DFT results

optB88-vdW run on TiSiO4 (P2), at 5 GPa (remark: doubtful) finished: conduction-band effective mass = 3.53 mₑ